## Cr₂CoSSe₃ [P1], neutral selenium vacancy (V_Se) (site 2 of 3), 28-atom cell, chemical potentials of the pure elements
PET-OMat-S (machine-learned potential) results
remark: doubtful
E_form: 1.87 eV

## Pd6Ag5Sn [P2/m], neutral Pd-on-Ag antisite (next to 4 Ag and 8 Pd), 24-atom cell, from the pure elements
PBEsol results
E_form: 0.22 eV

## Al₃MoTi₄ [P4/mmm], neutral aluminum antisite on the molybdenum site (Al_Mo), 32-atom cell, chemical potentials of the pure elements
PBEsol results
E_form: 0.12 eV

## Pt₂TiHfSe₈ [C2], neutral titanium antisite on the platinum site (Ti_Pt) (site 1 of 2), 36-atom cell, chemical potentials of the pure elements
rVV10 results
remark: doubtful: it relaxed to a cell whose proportions differ from the given one's by over 8%
E_form: -2.29 eV

## MgScRhPt [F-43m], neutral Sc-on-Rh antisite, 32-atom cell, from the pure elements
r2SCAN results
E_form: 1.65 eV

## AlGa₂Ca₅ [Fmmm], neutral helium interstitial defect (Heᵢ), 32-atom cell, chemical potentials of the pure elements
HSE06 results
remark: doubtful: it includes the strain energy of another functional's geometry
E_form: 0.59 eV

## Ga₅InSb₆ [R3], neutral gallium vacancy (V_Ga) (site 2 of 3), 24-atom cell, chemical potentials of the pure elements
r²SCAN+SOC results
remark: doubtful: it includes the strain energy of another functional's geometry
E_form: 2.26 eV

## Ga₂BaB₂O₇ [Cmcm], neutral gallium vacancy (V_Ga), 24-atom cell, chemical potentials of the pure elements
PBEsol results
E_form: 10.09 eV

## Mo₄W₃Ta₄ [C2/m], neutral tungsten vacancy (V_W) (next to 3 Mo, 3 Ta and 2 W), 44-atom cell, chemical potentials of the pure elements
HSE06 results
remark: doubtful: it includes the strain energy of another functional's geometry
E_form: 4.61 eV

## AlZr₄As [P4/mcc], neutral arsenic vacancy (V_As), 24-atom cell, chemical potentials of the pure elements
PET-OMAD-S (machine-learned potential) results
E_form: 2.94 eV

## CdMgO₂ [Pmmn], neutral cadmium antisite on the magnesium site (Cd_Mg), 32-atom cell, chemical potentials of the pure elements
PBEsol results
E_form: 3.51 eV

## Ti₆NO [R-3], neutral titanium vacancy (V_Ti), 32-atom cell, chemical potentials of the pure elements
HSE06 results
remark: doubtful: it includes the strain energy of another functional's geometry
E_form: 3.51 eV

## Zn₂SeTe [Cm], neutral selenium vacancy (V_Se) (site 1 of 3), 36-atom cell, chemical potentials of the pure elements
r2SCAN results
remark: doubtful: it includes the strain energy of another functional's geometry
E_form: 3.68 eV

## Al₃Ga₃PAs₅ [Pmm2], neutral gallium antisite on the arsenic site (Ga_As) (next to 4 Al), 24-atom cell, chemical potentials of the pure elements
PET-OMat-S (machine-learned potential) results
E_form: 2.82 eV

## Ti₂ZrBa₃O₉ [P-3m1], neutral barium vacancy (V_Ba) (site 1 of 2), 30-atom cell, chemical potentials of the pure elements
PBEsol results
E_form: 8.88 eV

## Cr₄CoCuS₈ [F-43m], neutral hydrogen interstitial defect (Hᵢ), 28-atom cell, chemical potentials of the pure elements
PET-OMat-S (machine-learned potential) results
E_form: 0.41 eV

## Ta5MoN6 [P-6], neutral Ta vacancy (site 1 of 4), 36-atom cell, from the pure elements
PET-OMat-S (machine-learned potential) results
E_form: 3.14 eV

## Al₄InP₅ [I-4m2], neutral phosphorus vacancy (V_P) (site 2 of 3), 50-atom cell, chemical potentials of the pure elements
r2SCAN results
E_form: 4.74 eV

## Fe5Co3B8 [Pm], neutral Co vacancy (site 2 of 3), 32-atom cell, from the pure elements
PBEsol results
E_form: 1.84 eV

## Cd2HgSTe2 [I-4m2], neutral Te-on-Cd antisite, 30-atom cell, from the pure elements
SevenNet-l3i5 (machine-learned potential) results
E_form: 1.55 eV

## Cu₅Ni₂Co [Pm], neutral nickel antisite on the cobalt site (Ni_Co), 32-atom cell, chemical potentials of the pure elements
HSE06 results
remark: doubtful: it includes the strain energy of another functional's geometry
E_form: -0.05 eV

## FeAcSrO₄ [I4mm], neutral hydrogen interstitial defect (Hᵢ), 35-atom cell, chemical potentials of the pure elements
r2SCAN results
E_form: 0.60 eV

## Cd₆SSe₂Te₃ [Pmm2], neutral tellurium self-interstitial (Teᵢ), 24-atom cell, chemical potentials of the pure elements
r2SCAN results
E_form: 1.64 eV

## CuPdSc₂ [Fm-3m], neutral oxygen interstitial defect (Oᵢ), 32-atom cell, chemical potentials of the pure elements
HSE06 results
remark: doubtful: it includes the strain energy of another functional's geometry
E_form: -3.68 eV

## Cu₃AgSr₂As₄ [P-4m2], neutral copper vacancy (V_Cu) (4-fold site), 30-atom cell, chemical potentials of the pure elements
r2SCAN results
E_form: 0.40 eV

## In₅ZnRh₂ [P4₂/m], neutral carbon interstitial defect (Cᵢ), 32-atom cell, chemical potentials of the pure elements
PET-OMat-S (machine-learned potential) results
E_form: 3.30 eV

## Ge2TeS2 [Cc], neutral S-on-Te antisite, 30-atom cell, from the pure elements
PBEsol results
E_form: -0.52 eV

## Al₄As₃Sb [P3m1], neutral aluminum self-interstitial (Alᵢ), 64-atom cell, chemical potentials of the pure elements
MACE-MPA-0+D3(BJ) (machine-learned potential) results
E_form: 1.74 eV

## Ga₃FeLa₃Ge₂ [P31m], neutral hydrogen interstitial defect (Hᵢ), 27-atom cell, chemical potentials of the pure elements
r²SCAN+rVV10 results
remark: doubtful: it includes the strain energy of another functional's geometry
E_form: -1.04 eV

## Ti2NbC2N [I4mm], neutral C interstitial, 30-atom cell, from the pure elements
r2SCAN results
E_form: 4.92 eV

## GaZn₃Sr₄ [Pmm2], neutral zinc vacancy (V_Zn) (site 1 of 3), 32-atom cell, chemical potentials of the pure elements
r2SCAN results
E_form: 0.77 eV

## Au₄GeP₁₀ [R3m], neutral phosphorus antisite on the gold site (P_Au) (4-fold site), 30-atom cell, chemical potentials of the pure elements
PBEsol results
E_form: 3.00 eV